Relaxed structures from a DFT study of the reaction Ti* + 2 GaCl3(g) → [2 Ga in Ti's place, with 2 Cl adsorbed]* + TiCl4(g) at a top Ti atom (originally bonded to 5 O) on bare anatase TiO2(101)

They can include metastable forms and reference structures, such as a clean host or a free molecule. Learned potentials proposed many of the starting structures, and made any amorphous part.

A slab (Cl2Ga2O128Ti63), relaxed in r2SCAN+rVV10 with the first 48 atoms held:
195
Lattice="12.7285 0 0 -3.7716 12.1569 0 0 0 32.5" pbc="T T F"
O 11.499 0.903 6
O 6.255 2.423 6
O 1.01 3.942 6
O 8.494 5.462 6
O 3.249 6.982 6
O -1.995 8.501 6
O 5.488 10.021 6
O 0.244 11.54 6
O 8.688 0.63 6.66
O 3.443 2.15 6.66
O 10.927 3.67 6.66
O 5.682 5.189 6.66
O 0.438 6.709 6.66
O 7.922 8.229 6.66
O 2.677 9.748 6.66
O -2.568 11.268 6.66
Ti 2.732 0.33 6.878
Ti 10.216 1.849 6.878
Ti 4.971 3.369 6.878
Ti -0.273 4.889 6.878
Ti 7.211 6.408 6.878
Ti 1.966 7.928 6.878
Ti 9.45 9.448 6.878
Ti 4.205 10.967 6.878
Ti 12.449 0.203 7.408
O 1.151 1.494 7.402
Ti 7.205 1.722 7.408
O 8.635 3.014 7.402
Ti 1.96 3.242 7.408
O 3.39 4.533 7.402
Ti 9.444 4.762 7.408
O -1.854 6.053 7.402
Ti 4.199 6.281 7.408
O 5.63 7.573 7.402
Ti -1.045 7.801 7.408
O 0.385 9.092 7.402
Ti 6.439 9.32 7.408
O 7.869 10.612 7.402
Ti 1.194 10.84 7.408
O 2.624 12.132 7.402
O 10.98 1.286 8.378
O 5.735 2.806 8.378
O 0.491 4.326 8.378
O 7.974 5.845 8.378
O 2.73 7.365 8.378
O -2.515 8.884 8.378
O 4.969 10.404 8.378
O -0.276 11.924 8.378
O 9.787 4.509 9.449
O 4.542 6.026 9.448
O -0.7 7.55 9.45
O 6.78 9.068 9.448
O -3.705 12.108 9.448
O 7.548 1.472 9.451
O 2.307 2.988 9.458
O 1.537 10.585 9.458
Ti 11.391 0.991 10.322
Ti 6.131 2.509 10.314
Ti 0.907 4.02 10.322
Ti 8.379 5.545 10.322
Ti 3.132 7.064 10.322
Ti -2.107 8.587 10.321
Ti 5.371 10.104 10.321
Ti 0.138 11.62 10.311
O 4.699 1.225 10.382
O -0.543 2.745 10.382
O 6.938 4.262 10.379
O 1.695 5.782 10.383
O 9.176 7.304 10.378
O 3.931 8.822 10.386
O -1.311 10.344 10.379
O 6.172 11.864 10.379
O 2.374 0.595 10.936
O 9.86 2.114 10.934
O 4.614 3.63 10.934
O -0.632 5.153 10.922
O 6.852 6.67 10.93
O 1.608 8.188 10.94
O 9.091 9.713 10.928
O 3.848 11.231 10.927
Ti 8.438 0.818 10.981
Ti 3.184 2.333 11.014
Ti 10.672 3.865 10.987
Ti 5.424 5.38 10.986
Ti 0.176 6.896 10.991
Ti 7.666 8.419 10.984
Ti 2.427 9.931 11.02
Ti -2.823 11.46 10.987
O 12.244 0.36 11.842
O 6.989 1.875 11.847
O 9.234 4.915 11.844
O 3.995 6.434 11.842
O -1.257 7.956 11.844
O 6.226 9.475 11.845
O 0.978 11.007 11.848
O 1.753 3.396 11.854
O 8.003 8.17 12.946
O 8.763 0.568 12.95
O 3.534 2.089 12.985
O 11.017 3.623 12.957
O 5.76 5.121 12.956
O 0.504 6.636 12.956
O 2.752 9.708 12.969
O -2.485 11.208 12.957
Ti 12.596 0.119 13.811
Ti 7.307 1.641 13.773
Ti 2.107 3.137 13.822
Ti 9.573 4.662 13.811
Ti 4.321 6.172 13.806
Ti -0.913 7.706 13.811
Ti 6.57 9.224 13.806
Ti 1.325 10.745 13.779
O 5.902 0.34 13.888
O 0.669 1.857 13.875
O 8.14 3.372 13.864
O 2.903 4.886 13.878
O 10.39 6.407 13.875
O 5.142 7.931 13.886
O -0.113 9.46 13.859
O 7.383 10.976 13.865
O 11.069 1.232 14.388
O 0.579 4.262 14.436
O 8.058 5.783 14.399
O 2.804 7.295 14.364
O -2.431 8.819 14.417
O 5.066 10.342 14.439
O -0.197 11.865 14.439
Ti 4.378 1.447 14.549
O 5.826 2.74 14.452
Ti -0.862 2.988 14.483
Ti 6.616 4.506 14.485
Ti 1.37 6.018 14.485
Ti 8.863 7.537 14.467
Ti 3.645 9.024 14.542
Ti -1.629 10.58 14.483
Ti 5.877 12.092 14.45
O 8.219 0.99 15.34
O 7.456 8.576 15.337
O 2.962 2.506 15.375
O 10.439 3.998 15.354
O 5.202 5.534 15.351
O -0.027 7.076 15.351
O 2.157 10.11 15.352
O -3.041 11.63 15.352
O -0.468 2.67 16.432
O 7.047 4.253 16.427
O 1.79 5.753 16.429
O 9.25 7.222 16.41
O 3.887 8.746 16.401
O -1.258 10.266 16.428
O 6.297 11.886 16.412
O 4.759 1.166 16.488
Ti 8.463 0.77 17.253
Ti 2.498 9.867 17.253
O 3.296 11.629 17.312
O 1.871 0.955 17.411
Ti 3.31 2.26 17.411
O 9.381 2.442 17.447
Ti 10.801 3.761 17.4
O 4.124 4.009 17.41
Ti 5.541 5.289 17.399
O -1.124 5.508 17.373
Ti 0.304 6.795 17.397
O 6.327 7.062 17.406
Ti 7.786 8.324 17.371
O 1.127 8.549 17.448
O 8.575 10.097 17.36
Ti -2.698 11.382 17.399
Ti 0.306 2.131 17.937
Ti 7.789 3.663 17.928
Ti 2.553 5.192 17.938
Ti 10.02 6.678 17.914
Ga 4.823 8.163 17.905
Ti -0.485 9.71 17.929
Ti 7.04 11.221 17.873
O 7.059 1.849 18.047
Ti 5.509 0.594 18.053
O 1.822 3.349 18.139
O -1.183 7.887 18.137
O 6.326 9.445 18.072
O 1.016 10.937 18.079
O 12.296 0.3 18.176
O 9.325 4.855 18.151
O 4.054 6.385 18.163
O 11.753 3.082 18.811
O 6.501 4.58 18.806
O 1.232 6.095 18.808
O 8.745 7.639 18.78
O 3.644 9.394 18.796
O -1.768 10.66 18.804
O 5.515 11.952 18.795
O 4.217 1.585 18.852
Ga 4.409 10.773 19.791
Cl 2.727 12.058 20.451
Cl 5.606 9.98 21.369

A slab (Cl2Ga2O128Ti63), relaxed in r2SCAN+rVV10 with the first 48 atoms held:
195
Lattice="12.7285 0 0 -3.7716 12.1569 0 0 0 32.5" pbc="T T F"
O 11.499 0.903 6
O 6.255 2.423 6
O 1.01 3.942 6
O 8.494 5.462 6
O 3.249 6.982 6
O -1.995 8.501 6
O 5.488 10.021 6
O 0.244 11.54 6
O 8.688 0.63 6.66
O 3.443 2.15 6.66
O 10.927 3.67 6.66
O 5.682 5.189 6.66
O 0.438 6.709 6.66
O 7.922 8.229 6.66
O 2.677 9.748 6.66
O -2.568 11.268 6.66
Ti 2.732 0.33 6.878
Ti 10.216 1.849 6.878
Ti 4.971 3.369 6.878
Ti -0.273 4.889 6.878
Ti 7.211 6.408 6.878
Ti 1.966 7.928 6.878
Ti 9.45 9.448 6.878
Ti 4.205 10.967 6.878
Ti 12.449 0.203 7.408
O 1.151 1.494 7.402
Ti 7.205 1.722 7.408
O 8.635 3.014 7.402
Ti 1.96 3.242 7.408
O 3.39 4.533 7.402
Ti 9.444 4.762 7.408
O -1.854 6.053 7.402
Ti 4.199 6.281 7.408
O 5.63 7.573 7.402
Ti -1.045 7.801 7.408
O 0.385 9.092 7.402
Ti 6.439 9.32 7.408
O 7.869 10.612 7.402
Ti 1.194 10.84 7.408
O 2.624 12.132 7.402
O 10.98 1.286 8.378
O 5.735 2.806 8.378
O 0.491 4.326 8.378
O 7.974 5.845 8.378
O 2.73 7.365 8.378
O -2.515 8.884 8.378
O 4.969 10.404 8.378
O -0.276 11.924 8.378
O 7.551 1.47 9.449
O 4.542 6.03 9.449
O -0.701 7.545 9.448
O 6.781 9.068 9.449
O 2.304 2.993 9.451
O 9.791 4.507 9.457
O 1.539 10.587 9.456
O -3.71 12.106 9.451
Ti 11.381 0.99 10.315
Ti 6.143 2.511 10.321
Ti 0.892 4.03 10.315
Ti 8.386 5.542 10.322
Ti 3.135 7.07 10.322
Ti -2.112 8.581 10.321
Ti 5.37 10.104 10.322
Ti 0.149 11.611 10.316
O 4.699 1.228 10.376
O -0.544 2.744 10.383
O 6.941 4.264 10.38
O 1.693 5.782 10.382
O 9.178 7.301 10.38
O 3.932 8.823 10.388
O -1.315 10.342 10.376
O 6.174 11.863 10.382
O 2.37 0.596 10.922
O 9.861 2.113 10.933
O 4.616 3.633 10.933
O -0.631 5.149 10.933
O 6.853 6.671 10.924
O 1.606 8.189 10.934
O 9.092 9.709 10.934
O 3.849 11.232 10.934
Ti 8.428 0.82 10.989
Ti 3.192 2.327 10.979
Ti 10.671 3.859 11.008
Ti 5.425 5.382 10.987
Ti 0.18 6.901 10.989
Ti 7.662 8.418 10.987
Ti 2.422 9.937 11.035
Ti -2.812 11.455 10.979
O 12.242 0.365 11.849
O 6.999 1.88 11.842
O 1.745 3.393 11.849
O 3.991 6.434 11.845
O -1.256 7.951 11.842
O 6.231 9.475 11.845
O 0.972 11.005 11.845
O 9.238 4.914 11.852
O 8.777 0.582 12.957
O 3.519 2.083 12.952
O 11.016 3.604 12.983
O 5.771 5.14 12.955
O 0.511 6.638 12.957
O 7.994 8.159 12.955
O 2.745 9.698 12.963
O -2.481 11.215 12.952
Ti 12.559 0.122 13.772
Ti 7.347 1.64 13.809
Ti 2.069 3.162 13.772
Ti 9.583 4.66 13.817
Ti 4.33 6.189 13.808
Ti -0.924 7.69 13.809
Ti 6.566 9.223 13.807
Ti 1.361 10.718 13.825
O 5.905 0.343 13.858
O 0.664 1.853 13.896
O 8.152 3.377 13.872
O 2.897 4.888 13.871
O 10.384 6.406 13.872
O 5.155 7.923 13.895
O -0.113 9.452 13.858
O 7.384 10.978 13.871
O 11.071 1.22 14.444
Ti 4.403 1.439 14.448
O 5.825 2.751 14.398
O 0.581 4.258 14.444
O 8.061 5.782 14.427
O 2.809 7.298 14.383
O -2.436 8.814 14.398
O 5.056 10.348 14.383
Ti -1.603 10.562 14.448
Ti -0.863 2.978 14.541
Ti 6.616 4.506 14.482
Ti 1.378 6.029 14.485
Ti 8.851 7.54 14.482
O -0.191 11.861 14.463
Ti 5.843 12.091 14.486
Ti 3.639 9.04 14.58
O 2.978 2.51 15.345
O -3.049 11.606 15.345
O 8.214 0.991 15.351
O 10.448 4.023 15.372
O 5.196 5.516 15.354
O -0.047 7.055 15.351
O 7.465 8.597 15.354
O 2.179 10.115 15.352
O 4.829 1.241 16.418
O 7.026 4.205 16.431
O 1.788 5.774 16.431
O 9.26 7.237 16.431
O 3.974 8.792 16.393
O -1.289 10.214 16.418
O 6.209 11.774 16.431
O -0.477 2.694 16.486
Ti 3.231 2.303 17.247
Ti -2.777 11.425 17.247
O 1.839 0.988 17.311
Ti 8.56 0.737 17.397
O 9.352 2.477 17.413
Ti 10.79 3.771 17.402
O 4.142 3.96 17.445
Ti 5.552 5.284 17.397
O -1.129 5.527 17.413
Ti 0.298 6.8 17.396
O 6.332 7.055 17.408
Ti 7.792 8.325 17.397
O 1.068 8.57 17.382
Ti 2.592 9.81 17.444
O 8.639 10.064 17.445
O 3.325 11.634 17.382
Ti 5.579 0.584 17.875
Ti 7.779 3.65 17.939
Ti 2.559 5.207 17.936
Ti 10.013 6.682 17.939
Ga 4.833 8.16 17.94
Ti -0.439 9.692 17.875
Ti 6.98 11.206 17.936
Ti 0.279 2.137 18.049
O 12.292 0.297 18.055
O 1.824 3.366 18.055
O 9.303 4.866 18.147
O 4.066 6.351 18.143
O 6.333 9.428 18.143
O 1.055 10.944 18.113
O 7.039 1.829 18.173
O -1.195 7.929 18.173
O 9.498 0.037 18.805
O 4.048 1.318 18.804
O 11.702 3.099 18.849
O 6.505 4.598 18.812
O 1.245 6.111 18.805
O 8.73 7.618 18.812
O 3.489 9.15 18.795
O -1.594 10.937 18.804
Ga 2.931 0.183 19.81
Cl 1.232 1.435 20.459
Cl 0.31 11.492 21.392

A slab (Cl2Ga2O128Ti63), relaxed in r2SCAN+rVV10 with the first 48 atoms held:
195
Lattice="12.7285 0 0 -3.7716 12.1569 0 0 0 32.5" pbc="T T F"
O 11.499 0.903 6
O 6.255 2.423 6
O 1.01 3.942 6
O 8.494 5.462 6
O 3.249 6.982 6
O -1.995 8.501 6
O 5.488 10.021 6
O 0.244 11.54 6
O 8.688 0.63 6.66
O 3.443 2.15 6.66
O 10.927 3.67 6.66
O 5.682 5.189 6.66
O 0.438 6.709 6.66
O 7.922 8.229 6.66
O 2.677 9.748 6.66
O -2.568 11.268 6.66
Ti 2.732 0.33 6.878
Ti 10.216 1.849 6.878
Ti 4.971 3.369 6.878
Ti -0.273 4.889 6.878
Ti 7.211 6.408 6.878
Ti 1.966 7.928 6.878
Ti 9.45 9.448 6.878
Ti 4.205 10.967 6.878
Ti 12.449 0.203 7.408
O 1.151 1.494 7.402
Ti 7.205 1.722 7.408
O 8.635 3.014 7.402
Ti 1.96 3.242 7.408
O 3.39 4.533 7.402
Ti 9.444 4.762 7.408
O -1.854 6.053 7.402
Ti 4.199 6.281 7.408
O 5.63 7.573 7.402
Ti -1.045 7.801 7.408
O 0.385 9.092 7.402
Ti 6.439 9.32 7.408
O 7.869 10.612 7.402
Ti 1.194 10.84 7.408
O 2.624 12.132 7.402
O 10.98 1.286 8.378
O 5.735 2.806 8.378
O 0.491 4.326 8.378
O 7.974 5.845 8.378
O 2.73 7.365 8.378
O -2.515 8.884 8.378
O 4.969 10.404 8.378
O -0.276 11.924 8.378
O 7.549 1.466 9.449
O 2.304 2.991 9.45
O 9.788 4.509 9.449
O 4.541 6.028 9.449
O -0.698 7.549 9.449
O 6.782 9.07 9.449
O -3.708 12.106 9.45
O 1.541 10.585 9.465
Ti 11.387 0.983 10.323
Ti 6.135 2.499 10.321
Ti 0.901 4.026 10.323
Ti 8.379 5.547 10.321
Ti 3.128 7.077 10.312
Ti -2.103 8.593 10.321
Ti 5.362 10.109 10.313
Ti 0.161 11.602 10.316
O 4.7 1.222 10.381
O -0.547 2.745 10.38
O 6.938 4.263 10.376
O 1.696 5.785 10.381
O 9.179 7.304 10.377
O 3.936 8.821 10.391
O -1.309 10.342 10.381
O 6.172 11.86 10.381
O 2.37 0.597 10.923
O 9.857 2.113 10.93
O 4.615 3.629 10.932
O -0.631 5.153 10.93
O 6.853 6.671 10.922
O 1.61 8.189 10.937
O 9.095 9.711 10.932
O 3.85 11.229 10.937
Ti 8.431 0.824 10.989
Ti 3.18 2.326 10.988
Ti 10.671 3.859 10.984
Ti 5.43 5.37 10.976
Ti 0.178 6.898 10.989
Ti 7.674 8.417 10.976
Ti -2.814 11.467 10.988
Ti 2.426 9.933 11.07
O 12.24 0.357 11.846
O 6.997 1.874 11.843
O 1.752 3.397 11.846
O 9.233 4.918 11.846
O 3.992 6.44 11.846
O -1.251 7.956 11.843
O 6.226 9.472 11.846
O 0.978 11 11.857
O 11.009 3.609 12.95
O 5.771 5.138 12.948
O 7.997 8.159 12.948
O 8.77 0.568 12.959
O 3.519 2.083 12.956
O 0.521 6.649 12.959
O 2.755 9.691 12.99
O -2.481 11.216 12.956
Ti 12.583 0.098 13.812
Ti 7.325 1.608 13.81
Ti 2.099 3.146 13.812
Ti 9.576 4.665 13.809
Ti 4.304 6.215 13.764
Ti -0.899 7.721 13.81
Ti 6.533 9.24 13.764
Ti 1.377 10.706 13.834
O 5.91 0.33 13.876
O 0.668 1.85 13.876
O 8.143 3.376 13.861
O 2.902 4.897 13.871
O 10.383 6.415 13.861
O 5.149 7.927 13.906
O -0.098 9.451 13.876
O 7.377 10.97 13.872
O 11.067 1.222 14.414
O 5.816 2.737 14.395
O 0.578 4.261 14.414
Ti 6.628 4.477 14.445
O 2.816 7.295 14.43
Ti 8.883 7.537 14.445
O -2.425 8.828 14.395
O 5.061 10.343 14.43
O -0.195 11.864 14.428
Ti 4.372 1.44 14.479
Ti -0.857 2.974 14.465
O 8.07 5.775 14.461
Ti 1.37 6.017 14.488
Ti -1.614 10.592 14.479
Ti 5.853 12.102 14.488
Ti 3.642 9.037 14.687
O 10.458 4.015 15.341
O 5.203 5.53 15.341
O 7.454 8.586 15.341
O 8.207 0.98 15.353
O 2.983 2.511 15.353
O -0.039 7.065 15.353
O 2.184 10.111 15.39
O -3.049 11.601 15.353
O 4.785 1.16 16.431
O -0.462 2.683 16.414
O 6.958 4.137 16.417
O 1.743 5.714 16.435
O 9.304 7.322 16.417
O -1.225 10.279 16.431
O 6.253 11.835 16.435
O 3.987 8.783 16.48
Ti 5.46 5.347 17.243
Ti 7.705 8.394 17.244
Ti 8.538 0.711 17.398
O 1.882 0.956 17.371
Ti 3.31 2.239 17.394
O 9.328 2.506 17.369
Ti 10.789 3.772 17.37
O 4.153 3.983 17.429
O -1.164 5.542 17.369
Ti 0.316 6.828 17.397
O 6.28 7.093 17.352
O 1.083 8.545 17.432
O 8.62 10.046 17.429
Ti -2.692 11.369 17.393
O 3.353 11.627 17.432
Ti 2.585 9.816 17.49
Ti 5.529 0.59 17.938
Ti 0.298 2.123 17.917
Ti 7.791 3.609 17.876
Ti 2.521 5.159 17.941
Ti 10.056 6.683 17.876
Ti -0.459 9.738 17.938
Ti 7.014 11.257 17.941
O 12.333 0.303 18.147
O 1.831 3.325 18.148
O 9.307 4.863 18.088
O 4.025 6.34 18.079
Ga 4.825 8.165 18.14
O 6.331 9.47 18.079
O 7.056 1.86 18.176
O -1.22 7.904 18.176
O 1.046 10.95 18.173
O 9.507 0.054 18.809
O 4.243 1.545 18.808
O 11.731 3.077 18.779
O 6.659 4.855 18.804
O 1.232 6.097 18.809
O 8.53 7.395 18.804
O -1.753 10.683 18.808
O 3.443 9.184 18.874
Ga 7.398 6.27 19.8
Cl 5.701 7.52 20.458
Cl 8.555 5.417 21.378
